Calculated properties

r2SCAN+U run on GaGeMoO6 in P42nm, at 300 K finished: upper cut-off frequency enclosing 50% of the integrated spectral thermal conductivity κ(ω) = 94 cm-1, upper cut-off frequency enclosing 90% of the integrated spectral thermal conductivity κ(ω) = 234 cm-1
DFT-r2SCAN run on Cd2MgS3 in Imm2, evaluated at temperature T = 300 K finished: upper cut-off frequency enclosing 50% of the integrated spectral thermal conductivity κ(ω) = 35 cm-1, upper cut-off frequency enclosing 90% of the integrated spectral thermal conductivity κ(ω) = 95 cm-1
r2SCAN+rVV10 run on Cl7Dy2K in P21/c, evaluated at temperature T = 300 K finished: upper cut-off frequency enclosing 50% of the integrated spectral thermal conductivity κ(ω) = 30 cm-1, upper cut-off frequency enclosing 90% of the integrated spectral thermal conductivity κ(ω) = 111 cm-1
DFT-r2SCAN run on GaAlO2 in R-3m, at 300 K (remark: These force constants put the top of the spectrum at 736 cm⁻¹, where frozen waves give 822, so the fit is doubtful) finished: upper cut-off frequency enclosing 50% of the integrated spectral thermal conductivity κ(ω) = 187 cm-1, upper cut-off frequency enclosing 90% of the integrated spectral thermal conductivity κ(ω) = 418 cm-1